Q: What does r²SCAN+rVV10 give for the reaction Si-H* + MoO2Br2 → Si-(MoO2Br2·H)* on Si(100)-(2×1) with two H per dimer, one on each dimer atom (cell footprint 1.18 nm²)?
A: The d_TS(H–Mo) of the bond formed in the reaction is 1.86 Å, the d_TS(O–Si) of the bond formed in the reaction is 1.99 Å, the d_TS(Si–H) of the bond cleaved in the reaction is 1.65 Å and the lower bound on the imaginary frequency along the reaction coordinate at the transition state is 86 1/cm.

Task: estimate the DFT-r2SCAN result for a Hg-on-Ga substitution in IGZO (space group P2/m, no. 10) (ordered cation arrangement, most stable geometry at each charge q) (remark: not checked against measurements).
Answer: min eig(P_ij), elastic dipole tensor, q = +1, E_F − E_VBM = 0 (positive for expansion) 12.6 eV, intermediate principal component of the defect elastic dipole in charge state +1, Fermi energy at the valence-band maximum, positive for a defect that expands the host 13.1 eV and maximum principal elastic dipole, charge +1, E_F − E_VBM = 0 (positive for expansion) 13.8 eV

Task: estimate the scalar-relativistic LDA result for a single gas-phase pair of neutral B and Sb atoms (lowest state found, referenced to the free atoms) (remark: not checked against measurements).
Answer: pair interaction energy at an interatomic distance of 0.125 Å 11566.6 eV, pair interaction energy at an interatomic distance of 0.15 Å 8429.9 eV, pair interaction energy at an interatomic distance of 0.2 Å 4955.6 eV, pair interaction energy at an interatomic distance of 0.25 Å 3110.0 eV, pair interaction energy at an interatomic distance of 0.3 Å 2043.8 eV and pair interaction energy at an interatomic distance of 0.35 Å 1406.9 eV

Q: What does r²SCAN+rVV10 give for the reaction [CH3S]* + MoO2Cl2 → Cl* + [CH3S]MoO2Cl at a full inhibitor layer of methanethiol (bound by MeSH → CH3S* + ½ H2; 7.8 per nm²) on pristine Mo(110) (cell footprint 1.54 nm²) (remark: an unconfirmed saddle)?
A: The Bader atomic charge of the S atom taking part in the reaction, at the transition state is -0.40 e and the Bader atomic charge of the Cl atom taking part in the reaction, at the transition state is -0.65 e.